Computed values

Task: estimate the MS-B86bl result for CoPt2Ni6 (space group C2/m) (remark: doubtful: it includes the strain energy of another functional's geometry).
Answer: formation energy from the elements -0.08 eV/atom

Task: estimate the r²SCAN+rVV10 result for AlSr2NbO6 (space group I4/mmm) (P4/mmm order with 100% unlike pairs) (remark: doubtful: it includes the strain energy of another functional's geometry).
Answer: formation energy from the elements -3.42 eV/atom

Q: What does r2SCAN meta-GGA give for tetragonal LaY$_{2}$Co$_{2}$B$_{2}$O$_{3}$ (space group I4/mmm, no. 139) (remark: doubtful: it includes the strain energy of another functional's geometry)?
A: The formation energy from the elements is -1.92 eV/atom.

Task: estimate the r²SCAN+rVV10 result for Ni2GaSnAl (space group P2/m).
Answer: formation energy from the elements -0.38 eV/atom

Q: What does optB86b-vdW give for monoclinic Fe$_{5}$Si (space group C2/m, no. 12) (spins ferromagnetic) (remark: doubtful: it includes the strain energy of another functional's geometry)?
A: The formation energy from the elements is -0.15 eV/atom.

Q: What does GGA-PBEsol give for Hf3Ta4N7 (space group C2/m)?
A: The formation energy from the elements is -1.42 eV/atom.

Q: What does GGA-PBEsol give for triclinic SrPtSbAs (space group P$\bar{1}$, no. 2)?
A: The formation energy from the elements is -0.79 eV/atom.

Q: What does r2SCAN meta-GGA give for permingeatite (Cu$_{3}$SbSe$_{4}$)?
A: The formation energy from the elements is -0.24 eV/atom.
In experiments on it, the formation enthalpy is -178.6 kJ/mol (298 K, EMF).

Task: estimate the DFT-LDA result for trigonal Pb$_{2}$Zn$_{4}$SSe$_{5}$ (space group P3m1, no. 156) (remark: doubtful: it includes the strain energy of another functional's geometry).
Answer: formation energy from the elements -0.45 eV/atom

Task: estimate the SCAN result for orthorhombic aurous oxide (space group Imma, no. 74) (remark: doubtful: it includes the strain energy of another functional's geometry).
Answer: formation energy from the elements 0.25 eV/atom

Q: What does rVV10 give for tetragonal Sc$_{2}$CoIn$_{8}$ (space group P4/mmm, no. 123) (remark: doubtful: it includes the strain energy of another functional's geometry)?
A: The formation energy from the elements is -0.17 eV/atom.

Task: estimate the SevenNet-l3i5 (machine-learned potential) result for orthorhombic Zr$_{4}$P$_{3}$O (space group Cmmm, no. 65).
Answer: formation energy from the elements -1.56 eV/atom

Q: What does PET-OMat-S (machine-learned potential) give for RhNi2Sn (space group P4/mmm)?
A: The formation energy from the elements is -0.21 eV/atom.

Task: estimate the GGA-PBEsol result for Be2Hg2ZnTe5 (space group I-4m2).
Answer: formation energy from the elements -0.23 eV/atom

Task: estimate the GGA-PBEsol result for monoclinic Cs$_{4}$MgCdSn$_{2}$ (space group Cm, no. 8).
Answer: formation energy from the elements -0.20 eV/atom

Task: estimate the SCAN result for orthorhombic MgIn$_{2}$SnAs$_{4}$ (space group Aem2, no. 39) (remark: doubtful: it includes the strain energy of another functional's geometry).
Answer: formation energy from the elements -0.34 eV/atom

Q: What does HSE06 hybrid DFT give for tetragonal lead disulfide (space group I4/mcm, no. 140) (remark: doubtful: it includes the strain energy of another functional's geometry)?
A: The formation energy from the elements is -0.31 eV/atom.

Q: What does WC give for monoclinic GeSnSTe (space group P2$_{1}$/m, no. 11)?
A: The formation energy from the elements is -0.35 eV/atom.

Task: estimate the vdW-DF-cx result for orthorhombic Nb$_{2}$PtNi$_{3}$ (space group Pmm2, no. 25) (remark: doubtful: it includes the strain energy of another functional's geometry).
Answer: formation energy from the elements -0.39 eV/atom

Task: estimate the DFT-LDA result for trigonal ScSb$_{5}$Te$_{9}$ (space group P3m1, no. 156) (remark: doubtful: it includes the strain energy of another functional's geometry).
Answer: formation energy from the elements -0.28 eV/atom

Q: What does MACE-MPA-0 (machine-learned potential) give for orthorhombic AuPdNiGa (space group Pmmm, no. 47)?
A: The formation energy from the elements is -0.28 eV/atom.

Q: What does r2SCAN meta-GGA give for BaAl2GeO6 (space group R-3)?
A: The formation energy from the elements is -2.91 eV/atom.

Q: What does OFR2 give for triclinic Pt$_{7}$Ni$_{4}$ (space group P$\bar{1}$, no. 2) (remark: doubtful: it includes the strain energy of another functional's geometry)?
A: The formation energy from the elements is -0.05 eV/atom.

Q: What does r2SCAN meta-GGA give for monoclinic Cu$_{2}$ZnSiS$_{3}$Te (space group Cc, no. 9) (remark: doubtful: it includes the strain energy of another functional's geometry)?
A: The formation energy from the elements is -0.50 eV/atom.

Task: estimate the DFT-LDA result for AuGaS2 (space group I-42d).
Answer: formation energy from the elements -0.45 eV/atom

Q: What does GGA-PBEsol give for tetragonal NbCo$_{2}$Pt (space group P4/mmm, no. 123)?
A: The formation energy from the elements is -0.40 eV/atom.

Q: What does rev-vdW-DF2 give for tetragonal WSiSe (space group P4/nmm, no. 129)?
A: The formation energy from the elements is -0.11 eV/atom.

Task: estimate the BEEF-vdW result for tetragonal CoCuIn (space group I4mm, no. 107).
Answer: formation energy from the elements 0.23 eV/atom

Q: What does GGA-PBEsol give for Ag2ZnSiTe4 (space group I-4)?
A: The formation energy from the elements is -0.13 eV/atom.

Q: What does GGA-PBEsol give for rhombohedral SrSiF (space group R$\bar{3}$m, no. 166)?
A: The formation energy from the elements is -2.13 eV/atom.

Q: What does r2SCAN meta-GGA give for monoclinic Ti$_{2}$Rh$_{2}$ZnGa (space group C2/m, no. 12)?
A: The formation energy from the elements is -0.69 eV/atom.

Q: What does GGA-PBEsol give for cubic Au$_{6}$BBi$_{2}$ (space group Fm$\bar{3}$m, no. 225)?
A: The formation energy from the elements is 0.15 eV/atom.